Simulation summary

| compound | symmetry | theory | electronic density of states near the Fermi level (within about 0.2 eV) [states/eV per atom] |
|---|---|---|---|
| ordered PtNiGe0.5Si0.5 | #99 | r2SCAN-L | 0.138 |